- C10H16Cl2N4 in C2/c: r2SCAN + spin-orbit coupling SOC-induced valence-band spin splitting 0.00 meV, valence-band spin-splitting coefficient α 0.00 eV Å, conduction-band spin splitting 0.00 meV, spin-splitting coefficient αCB 0.00 eV Å
- RbCdAsF6 in P312: r2SCAN + spin-orbit coupling SOC-induced valence-band spin splitting 3 meV, conduction-band spin splitting 80 meV
- KCu2TaS4 in Ama2: r2SCAN + spin-orbit coupling SOC-induced valence-band spin splitting 0.00 meV, conduction-band spin splitting 18 meV, spin-splitting coefficient αCB 0.26 eV Å
- AgHgI2 in P-1: r2SCAN + spin-orbit coupling SOC-induced valence-band spin splitting 0.00 meV, valence-band spin-splitting coefficient α 0.00 eV Å, conduction-band spin splitting 0.00 meV, spin-splitting coefficient αCB 0.00 eV Å